## cubic inverse perovskite SnBa<sub>3</sub>N
r2SCAN+rVV10 results
volume per atom: 33.3 Å3/atom